Rb₂CuV₂O₄(PO₄)₂ in P2₁/c
functional: r2SCAN+U
convex hull distance ΔE_hull: 0.0 meV per atom
theoretical density: 3.63 g/cm^3

Ga₄Sn in I4/mmm
functional: r²SCAN
imaginary part of the dielectric constant due to interband transitions at 3 eV: 11
imaginary part of the dielectric constant due to interband transitions at 5 eV: 2.2

K₄Np₃PuS₈ in R3̄m
functional: r2SCAN+rVV10 shifted to the HSE06 gap
static refractive index n(0): 2.45
optical dielectric constant: 6.00
n(589 nm): 2.41
long-wavelength birefringence: 0.505
birefringence at 589 nm: 0.341
E_onset (direct absorption, α = 1/μm): 1.44 eV

K2MgZr2S6 in C2/m
functional: r2SCAN+rVV10
average Bader volume of K: 21.1 Å³
average Bader volume of Mg: 5.8 Å³
average Bader volume of Zr: 12.3 Å³
average Bader volume of S: 31.7 Å³

YCo₄Ge₆ in I4̄2m
functional: r²SCAN
elastic shear modulus: 67.4 GPa
Young's modulus: 175 GPa
lateral contraction ratio ν: 0.30
theoretical density: 7.64 g/cm^3
inverse volume compressibility: 144 GPa
universal anisotropy index (5G_V/GR + KV/KR − 6): 1.7

NpVI₆ in P3̄1m
functional: r2SCAN+U+rVV10
shortest V–I bond length: 2.86 Å
shortest Np–I bond length: 3.00 Å

Sr2NiRh3Sn4 in P-4m2
functional: r²SCAN
abs. cross section per particle volume (small sphere in water, 400–700 nm): 31 μm²/μm³
abs. cross section per particle volume (small sphere in water, 700–1350 nm): 6.1 μm²/μm³

CaTi₂O₄ in I4₁/a
functional: r2SCAN+U
average partial charge on calcium by Bader partitioning: 1.57 e
average partial charge on titanium by Bader partitioning: 2.04 e
average partial charge on oxygen by Bader partitioning: -1.41 e

ZrTa2Ru3 in P4/mmm
functional: r²SCAN
elastic shear modulus: 78.2 GPa
Young's modulus: 209 GPa
lateral contraction ratio ν: 0.34
theoretical density: 12.8 g/cm^3
inverse volume compressibility: 209 GPa
universal anisotropy index (5G_V/GR + KV/KR − 6): 0.41

ScMgZr₆ in Amm2
functional: r²SCAN
n(Sc 3d) per atom summed over filled states: 1.8
Sc 3d-band center vs. EF (occupied states): -1.03 eV
n(Zr 4d) per atom summed over filled states: 3.2
Zr 4d-band center vs. EF (occupied states): -1.23 eV

Ba4Hg3In in I4/mmm
functional: r²SCAN
imaginary part of the dielectric constant due to interband transitions at 0.5 eV: 58
imaginary part of the dielectric constant due to interband transitions at 0.75 eV: 35
imaginary part of the dielectric constant due to interband transitions at 1 eV: 27
imaginary part of the dielectric constant due to interband transitions at 1.25 eV: 21
imaginary part of the dielectric constant due to interband transitions at 1.5 eV: 15
imaginary part of the dielectric constant due to interband transitions at 2 eV: 11

antiperovskite Sc₃SnC
functional: r²SCAN
mean atomic volume: 18.5 A^3/atom

CrAg₂Au₈ in P1̄
functional: r²SCAN
average partial charge on chromium by Bader partitioning: 1.01 e
average partial charge on silver by Bader partitioning: 0.25 e
average partial charge on gold by Bader partitioning: -0.19 e

CaPd₅Si₂ in Immm
functional: r²SCAN
abs. cross section per particle volume (small sphere in water, 400–700 nm): 21 μm²/μm³
abs. cross section per particle volume (small sphere in water, 700–1350 nm): 5.0 μm²/μm³

rocksalt NpTe
functional: r2SCAN+rVV10
reflectance (λ = 450 nm): 25 %
reflectance (λ = 550 nm): 33 %
reflectance (λ = 633 nm): 40 %
reflectance (λ = 650 nm): 41 %

La4PtSe2S in P2/m
functional: r2SCAN+rVV10
Drude plasma energy ħΩ_p: 2.47 eV
square root of the mean-square Fermi velocity: 3.36 ×10⁵ m/s
electrical resistivity times electron MFP: 29.5 ×10⁻¹⁶ Ω m²
ħω_p,min: 1.95 eV
ħω_p (max): 2.89 eV
product of resistivity and electron mean free path along the most favourable axis: 22.8 ×10⁻¹⁶ Ω m²